4H-silicon carbide (space group No. 186), V_Si-V_C associate, lowest-energy structure taken separately for each charge
functional: DD-r2SCAN
remark: not checked against measurements
V_rel (q = -1, EF = VBM): -0.3 Å3
charge-state -1 relaxation volume, Fermi level pinned to the conduction band edge: -0.7 Å3
biaxial strain coefficient of the formation energy ((001) plane, tensile strain positive) in charge state -1, Fermi energy at the valence-band maximum: 85 meV/%
minimum ∂E_form/∂ε over orientations, uniaxial tension along [100] with lateral relaxation, charge state -1, Fermi level at Ev: -12 meV/%
max. dE_f/dε over orientations (uniaxial stress ∥ [100], tensile ε > 0, q = -1, EF = E_VBM): 57 meV/%

alpha-alumina, Ga_Al-C_Al associate, charge +3, spin 1, about C1 symmetry, nucleus: Ga with 5 O at 1.84 to 2.11 Å, part of the defect, 3.36 Å from the atom with the most spin
functional: DD-PBE0 on HSE06 geometries
nuclear quadrupole coupling constant (NQCC) of gallium-69: 28.3 MHz
spin density integrated over the atom's Voronoi cell: 0.000 electrons

zinc-blende ZnSe (space group No. 216), N_Se, -1 charge state, Td symmetry
functional: PBEsol at r2SCAN's lattice
average N–Zn bond length (4 bonds of the defect N, 64-site supercell, single k-point): 1.967 Å

amorphous phase of Zr2Al2O7, one Kr atom
functional: r2SCAN on r2SCAN+rVV10 geometries
remark: not checked against measurements; a learned potential made the glass
solution energy E_sol at the lowest-energy site (gas-phase reference, negative = bound, median over 5 simulation cells): 2.34 eV

the reaction HCOOH* → HCOO* + H* on Ir(111) precovered with 3.9 CO per nm², 1.03 nm² cell
functional: harmonic transition-state theory on r2SCAN+rVV10//rev-vdW-DF2
remark: the same calculation in rev-vdW-DF2 missed its lab check on clean surfaces' barriers; any barrier to entering the layer is left out
log₁₀ of the reaction probability per gas-surface collision at 300 °C, without blocking by the layer: -0.1

adsorbate-free Mo(110) surface, ordered monolayer of the phosphonic acid C11H26NO3P (R-PO(OH)2 → RPO3H* + ½ H2, R = 11-aminoundecyl)
functional: rev-vdW-DF2
remark: this kind of calculation missed its lab check
surface coverage that minimizes the energy per molecule (out of 3.58, 4.09 and 4.77): 4.77 molecules/nm²

otherwise adsorbate-free Si(001) 2×1 surface with one Ge atom in the subsurface directly under the adsorption site, reaction GeH3* → GeH2* + H* (decomposition of an adsorbed fragment; the group's H moves to a surface Si atom that is two bonds from its site) at the two atoms of one dimer (Si-GeH3 and Si-H), surface cell area 2.36 nm²
functional: transition-state theory on RPBE//r2SCAN+rVV10
remark: r2SCAN+rVV10 missed its lab check on barriers; a lower path may exist; may be too high, as neighbouring dimers tilt alike at a saddle
base-10 logarithm of the barrier-crossing rate constant in s⁻¹ at 400 °C: 6.1
base-10 logarithm of the barrier-crossing rate constant in s⁻¹ at 600 °C: 7.5
base-10 logarithm of the barrier-crossing rate constant in s⁻¹ at 800 °C: 8.3
base-10 logarithm of the barrier-crossing rate constant in s⁻¹ at 1000 °C: 8.9

wet-etch step in which HBr in water breaks the Zn-Se bond of the ZnSe cluster model Zn(OH)(H2O)2-SeH, extra explicit H2O: 3, etchant: 1 mol/L, preassociated, pathway: metal binds incoming ligand first
functional: ωB97M-V/C-PCM//B3LYP-D4
remark: this method missed its lab check; the metal has fewer neighbors than in many solids, so may react far more easily than its film; the metal may hold too few waters; ωB97M-V's barriers on metals are below measured ones
Gibbs energy of activation at 25 °C taken as the largest increase from the reactants or any preceding minimum: 46.3 kJ/mol
log10(k_Eyring/s⁻¹) per bond at 25 °C with 1 mol/L pre-associated etchant: 4.7

the aqueous cleavage of the Si-O bond of Si(CH3)2(OH)-OH (a cluster model of a low-k organosilicate) by OH⁻, 3 further explicit waters, etchant at 1 mol/L, associative path
functional: PBE0-D3(BJ)/SMD//B3LYP-D4
remark: this method missed its lab check; the change with temperature is unreliable
log10 of the Eyring rate constant per bond (s⁻¹) at 80 °C and 1 M etchant: 1.2

amorphous phase of In-Ga-Zn-O with 1:2:1 cation stoichiometry, O atom (bonded to 2 In, 1 Ga and 1 Zn; 2.95 Å from the defect) at an O vacancy holding one H (charge +1; as H on metal; the missing O was bonded to 1 In, 1 Ga and 1 Zn; nearest metals Zn at 2.0 Å, Ga at 2.0 Å, In at 2.9 Å, Ga at 3.1 Å and Ga at 3.2 Å)
functional: r²SCAN
remark: not checked against measurements; a learned potential made the glass; without the cell's charged background, about 0.2 eV higher per unit of positive charge; with the core hole its sign may differ
initial-state chemical shift of the O 1s binding energy from its mean in the defect-free film: -0.04 eV
initial-state O 1s core-level shift (CLS) from the same atom's binding energy in the pristine structure: 0.09 eV

surface step C2H5* → CH3* + CH2* on molybdenum/silicon-terminated tetragonal MoSi2(110)
functional: harmonic transition-state theory on optB88-vdW//rev-vdW-DF2
remark: the same calculation in rev-vdW-DF2 missed its lab check on barriers
log10(kf/s⁻¹) at 200 °C: -2.5
log10(kf/s⁻¹) at 300 °C: 0.3
log10(kf/s⁻¹) at 400 °C: 2.2
log10(k_rev/s⁻¹) at 300 °C, per site at unit coverages: 0.3

α-cristobalite SiO2(101) slab with single (Q3) silanols at a coverage of 4.9 nm⁻², N atom (in C10H26HfN3; bonded to H, C and Hf; accepting an H bond from O) of the adsorbed product of the step O-Hf(NEt2)3* → O-Hf(NHEt)(NEt2)2* + CH2=CH2 (earlier: Hf(NEt2)4 binds at O-H and loses NEt2 as HNEt2), adsorbed at an areal density of 0.61/nm²
functional: PBEsol ΔSCF on r2SCAN+rVV10 geometries
remark: not checked against measurements; the product may have lower forms
core-level shift of N 1s, referenced to N bonded to 2 C and Hf in isolated gas-phase Hf(NEt2)4: 0.46 eV